Simulation summary

We ran r2SCAN on H interstitial in 5:1:6 (In:Ga:Zn) amorphous In-Ga-Zn oxide (model 1 (162 atoms/cell)) (remark: a learned potential made the glass; not checked against measurements; the RPA puts such levels lower in energy) and found that its transition level below conduction band (+1/-1, between each charge's most stable site, counting only the hydride at -1) is -1.26 eV.